ZnHgSSe in Pmm2, +1.5% biaxial strain in the (001) plane; r2SCAN; strain energy per atom: 2.021 meV per atom; average in-plane stress (tensile positive): 0.915 GPa
ordered K0.5Na0.5I in R-3m, No. 166, under biaxial strain of -3% in the (0001) plane; PBEsol; lowest Γ-point phonon frequency excluding acoustic modes (imaginary reported as negative): 53.28 cm-1